Computed values

| Formula | Symmetry | Functional | Mean atomic volume [A^3/atom] |
|---|---|---|---|
| Na2HOI | Pnma | PBEsol | 24.0 |